First-principles data

Q: What does r²SCAN give for Ti4Hf2C3P3 (space group C2/c, no. 15)?
A: The resistivity–mean free path product along the worst axis is 34.8 ×10⁻¹⁶ Ω m².